DFT results

According to DFT-LDA, an isolated sheet of GeSiO$_3$ [R$\bar{3}$] (1 layer) has an average electron effective mass of 1.30 m_e.

According to PBE+D3(BJ), Ba$_2$HF$_3$ [R3m] has an average electron effective mass of 0.93 m_e.

According to GGA-PBEsol, AlSb has an average electron effective mass of 0.33 m_e. When it is measured, the electron mass is 0.39 m_e (zincblende).

At the GGA-PBEsol level, CsReN2F2 [C2/c] (remark: doubtful) shows an average electron effective mass of 0.47 m_e.

According to GGA-PBE, Pb$_4$Hf$_2$ZrSnO$_{12}$ [Amm2] has an average electron effective mass of 0.32 m_e.

At the DFT-LDA level, ordered InSe$_{0.5}$S$_{0.5}$ [Pmn2$_1$] shows an average electron effective mass of 0.30 m_e.

At the GGA-PBEsol level, ordered Ge$_{1.5}$Sn$_{1.5}$N$_4$ [Pm] shows an average electron effective mass of 0.16 m_e.

According to GGA-PBEsol, Ga₂AlInP₄ [Cm, no. 8] has an average electron effective mass of 0.22 m_e.

According to revPBE, Li$_2$Sc$_2$TeSe$_3$ [R3m] has an average electron effective mass of 1.78 m_e.

At the revPBE+D3 level, Be2CdZnTe4 [Cm] shows an average electron effective mass of 0.17 m_e.

According to GGA-PBE, CdMgMoWO8 [P2] has an average electron effective mass of 1.90 m_e.

At the mBJ level, Hg$_2$In$_3$GaSe$_8$ [C2] shows an average electron effective mass of 0.18 m_e.